Calculated properties

## Zr(NMe2)4 adsorbed on α-quartz SiO2(0001) with 9.7 geminal silanols per nm², coverage 0.70 per nm², intact
r²SCAN+rVV10 results
remark: this method missed its lab check; at best metastable, as a reacted form is lower in r2SCAN+rVV10
E<sub>ads</sub> (negative for stable adsorption): -0.81 eV